DFT results

Al4B3P7 (Cm), (001) in-plane biaxial strain of +1%
functional: PBE
remark: doubtful
effective mass of electrons: 0.37 m₀